Task: estimate the r2SCAN+rVV10 result for the reaction O-H* + Hf(NMe2)4 → O-Hf(NMe2)3* + HNMe2 (Hf(NMe2)4 = tetrakis(dimethylamido)hafnium) at a full inhibitor layer of ethanol (bound by EtOH + OH* → C2H5O* + H2O; 5.9 per nm²), less one molecule per cell, on amorphous HfO₂ with 6.7 OH per 100 Å² of surface (1.19 nm² periodic slab model) (remark: not checked against measurements; an unconfirmed saddle; one patch of a glass that a learned potential made).
Answer: transition-state level, with the zero of energy at the separated reactants 0.00 eV, energy barrier with respect to the adsorbed state 0.84 eV and ΔE_TS = E_TS(with inhibitor) − E_TS(without inhibitor), best site on each surface 2.06 eV

Task: estimate the optB88-vdW//r2SCAN+rVV10 result for the reaction Ru(EtCp)(dmpd) → C14H19Ru* + H* (by C-H scission; Ru(EtCp)(dmpd) = (2,4-dimethylpentadienyl)(ethylcyclopentadienyl)ruthenium) at a full inhibitor layer of bis(dimethylamino)dimethylsilane (bound by SiMe2(NMe2)2 → SiC6H17N2* + ½ H2; 1.9 per nm²) on clean ruthenium (0001) surface (1.57 nm² periodic slab model) (remark: not checked against measurements; an unconfirmed saddle; the inhibitors move aside, over an unknown barrier).
Answer: transition-state level, with the zero of energy at the separated reactants 0.26 eV, energy barrier with respect to the adsorbed state 1.21 eV and ΔE_TS = E_TS(with inhibitor) − E_TS(without inhibitor), best site on each surface 1.31 eV

Task: estimate the optB88-vdW//r2SCAN+rVV10 result for the reaction O-H* + MoO2Cl2 → O-MoO2Cl* + HCl at a full inhibitor layer of bis(dimethylamino)dimethylsilane (bound by SiMe2(NMe2)2 + H* → SiC4H12N* + C2H7N; 2.1 per nm²), less one molecule per cell, on amorphous SiO₂ with 4.1 OH per 100 Å² of surface (1.45 nm² periodic slab model) (remark: not checked against measurements; a higher saddle may lie on the way; an unconfirmed saddle; one patch of a glass that a learned potential made; the reference layer relaxed to a lower form; the slab has a lower form).
Answer: transition-state level, with the zero of energy at the separated reactants 0.09 eV and energy barrier with respect to the adsorbed state 0.79 eV

Q: What does HSE06-D3(BJ)//r2SCAN+rVV10 give for the reaction N-H* + HfCl4 → N-HfCl3* + HCl at a full inhibitor layer of benzoic acid (bound by PhCOOH + NH2* → C7H5O2* + NH3; 4.3 per nm²), less one molecule per cell, on a-Si₃N₄ with 4.3 NH₂/nm² and 4.3 NH/nm² (1.16 nm² periodic slab model) (remark: not checked against measurements; its edge-sharing tetrahedra may be unusually reactive; one patch of a glass that a learned potential made; the slab has a lower form)?
A: The transition-state level, with the zero of energy at the separated reactants is 0.94 eV, the energy barrier with respect to the adsorbed state is 1.70 eV, the ΔE_TS = E_TS(with inhibitor) − E_TS(without inhibitor), best site on each surface is 2.44 eV, the reaction energy to the adsorbed products, relative to the separated reactants is 0.79 eV and the net reaction energy with reactants and products at infinite separation is 0.36 eV.

Task: estimate the rev-vdW-DF2//r2SCAN+rVV10 result for the reaction [C2H6N]* + Ru(C6H6)(chd) → [C2H6N]Ru(C6H6)* + chd (Ru(C6H6)(chd) = (benzene)(1,3-cyclohexadiene)ruthenium) at a full inhibitor layer of bis(dimethylamino)dimethylsilane (bound by SiMe2(NMe2)2 → SiC4H12N* + C2H6N*; 1.1 per nm²), less one molecule per cell, on clean (100)-oriented TiN surface (1.78 nm² periodic slab model) (remark: not checked against measurements; from a constrained structure, not a true saddle; its electronic state is in doubt).
Answer: transition-state level, with the zero of energy at the separated reactants 3.05 eV and energy barrier with respect to the adsorbed state 3.84 eV

Q: What does rev-vdW-DF2//r2SCAN+rVV10 give for the reaction O-H* + HfCl4 → O-HfCl3* + HCl at a full inhibitor layer of acetylacetone (enol) (bound by Hacac + OH* → C5H7O2* + H2O; 3.0 per nm²), less one molecule per cell, on hydroxylated m-ZrO₂(1̄11) surface (4.5 bridging OH/nm²) (1.33 nm² periodic slab model) (remark: not checked against measurements; a lower path may exist; the reference layer relaxed to a lower form; the top may be a constrained point on the way into the layer)?
A: The transition-state level, with the zero of energy at the separated reactants is -0.99 eV and the ΔE_TS = E_TS(with inhibitor) − E_TS(without inhibitor), best site on each surface is 0.97 eV.

Q: What does rev-vdW-DF2//r2SCAN+rVV10 give for the reaction [C5H7O2]* + Zr(NMe2)4 → NMe2* + [C5H7O2]Zr(NMe2)3* (Zr(NMe2)4 = tetrakis(dimethylamido)zirconium) at a full inhibitor layer of acetylacetone (enol) (bound by Hacac → C5H7O2* + ½ H2; 2.7 per nm²) on clean tungsten (110) surface (1.48 nm² periodic slab model) (remark: not checked against measurements; a higher saddle may lie on the way)?
A: The transition-state level, with the zero of energy at the separated reactants is 2.44 eV and the energy barrier with respect to the adsorbed state is 3.09 eV.

Task: estimate the r2SCAN+rVV10 result for the reaction Si-F + H2O → Si-OH + HF of one molecule with one Si-F bond in fluorinated silicate glass (SiOF) containing 7 at.% F (Si₃₆F₈O₆₈ cell) (lowest value found among bonds of this type) (remark: barely checked against measurements; the glass is a bond-switching model; probably about 0.2 eV too low, to judge by coupled cluster on molecules).
Answer: reaction barrier measured from the free molecule and the empty glass 0.62 eV

Q: What does PBE0-D3(BJ) on r2SCAN+rVV10 geometries give for the reaction P-O + NH3 → P-NH2 + H-O of one molecule with one P-O bond in phosphosilicate glass with one P to eight Si (modelled as Si32P4O74) (at one 1.58 Å bond picked for a low product, with the attacked P bonded to 4 O, and the leaving O to 1 P and 1 Si at an angle of 147° to the bond) (remark: barely checked against measurements; the glass is a bond-switching model; probably about 0.2 eV too low, to judge by coupled cluster on molecules; the highest of 2 saddles; the H passes by way of another atom; a higher saddle may lie on the way)?
A: The reaction barrier measured from the free molecule and the empty glass is 1.14 eV.

Task: estimate the HSE06-D3(BJ)//r2SCAN+rVV10 result for the reaction MoCl5 → MoCl4* + Cl* at a full inhibitor layer of 1-octanethiol (bound by OctSH + OH* → C8H17S* + H2O; 4.5 per nm²) on amorphous Al2O3 with 7.2 OH per nm² (1.11 nm² cell) (remark: not checked against measurements; from a constrained structure, not a true saddle; one patch of a glass that a learned potential made; the slab has a lower form).
Answer: transition-state level, with the zero of energy at the separated reactants 1.97 eV and ΔE_TS = E_TS(with inhibitor) − E_TS(without inhibitor), best site on each surface 3.93 eV

Q: What does r2SCAN+rVV10 give for the reaction Si-CH3 + HCl → Si-Cl + CH4 of one molecule with one Si-CH3 bond in Si₂₇C₁₈O₄₅H₅₄ model of organosilicate glass (SiCOH) with a methyl-to-silicon ratio of 2:3 (for one 1.83 Å Si–C bond selected for low transition-state energy, attacked Si coordinated by 3 O and 1 C, leaving C by 3 H and 1 Si, at 111°, 111° and 111° to the breaking bond) (remark: barely checked against measurements; the glass is a bond-switching model; probably about 0.2 eV too low, to judge by coupled cluster on molecules)?
A: The reaction barrier measured from the free molecule and the empty glass is 1.37 eV and the ΔE‡ relative to the molecule's lowest minimum beside the bond is 1.59 eV.

Task: estimate the r2SCAN+rVV10 result for the reaction Si-N + HF → Si-F + H-N of one molecule with one Si-N bond in a-Si₄O₅N₂ (lowest value found among bonds of this type) (remark: barely checked against measurements; a learned potential made the glass; probably about 0.2 eV too low, to judge by coupled cluster on molecules; the attacked bond doesn't fully break).
Answer: reaction barrier measured from the free molecule and the empty glass -0.33 eV

Q: What does rev-vdW-DF2//r2SCAN+rVV10 give for the reaction O-H* + Ru(tmm)(CO)3 → O-Ru(CO)3(tmm·H)* (Ru(tmm)(CO)3 = tricarbonyl(trimethylenemethane)ruthenium) at a full inhibitor layer of acetylacetone (enol) (bound by Hacac + OH* → C5H7O2* + H2O; 2.0 per nm²) on amorphous TiO₂ with 4.1 OH per 100 Å² of surface (1.46 nm² periodic slab model) (remark: not checked against measurements; from a constrained structure, not a true saddle; one patch of a glass that a learned potential made)?
A: The transition-state level, with the zero of energy at the separated reactants is 0.79 eV, the energy barrier with respect to the adsorbed state is 1.49 eV and the ΔE_TS = E_TS(with inhibitor) − E_TS(without inhibitor), best site on each surface is 0.44 eV.

Q: What does PBE0-D3(BJ) on r2SCAN+rVV10 geometries give for the reaction Si-CH3 + HBr → Si-Br + CH4 of one molecule with one Si-CH3 bond in hydrogenated amorphous silicon carbonitride (a-SiCN:H, 39 at.% H, Si₃₆N₂₂C₂₈H₅₄ cell) (attack at the Si of one SiN2C2 unit, 1.87 Å bond picked for low final-state energy, leaving C attached to 3 H and 1 Si at 110°, 111° and 113° to this bond) (remark: barely checked against measurements; the glass is a bond-switching model; probably about 0.2 eV too low, to judge by coupled cluster on molecules)?
A: The reaction barrier measured from the free molecule and the empty glass is 0.74 eV and the ΔE‡ relative to the molecule's lowest minimum beside the bond is 0.58 eV.

Task: estimate the r2SCAN on r2SCAN+rVV10 geometries result for the reaction Si-O + HF → Si-F + H-O of one molecule with one Si-O bond in a-Hf₂Si₂O₅N₂ (at one 1.64 Å bond picked for a low transition state and for a low product, with the attacked Si bonded to 3 O and 1 N, and the leaving O to 1 Si and 2 Hf at angles of 90° and 138° to the bond) (remark: barely checked against measurements; a learned potential made the glass; other bonds change too; probably about 0.2 eV too low, to judge by coupled cluster on molecules; the search is unsure in glasses with a metal; the attacked bond doesn't fully break).
Answer: reaction barrier measured from the free molecule and the empty glass -0.30 eV and ΔE‡ relative to the molecule's lowest minimum beside the bond 0.13 eV

Q: What does optB88-vdW//r2SCAN+rVV10 give for the reaction GaMe3 → GaMe2* + Me* (GaMe3 = trimethylgallium) at a full inhibitor layer of butanethiol (bound by BuSH → C4H9S* + ½ H2; 5.9 per nm²), less one molecule per cell, on clean molybdenum (110) surface (1.54 nm² periodic slab model) (remark: not checked against measurements; the top may be a constrained point on the way into the layer)?
A: The transition-state level, with the zero of energy at the separated reactants is 0.21 eV.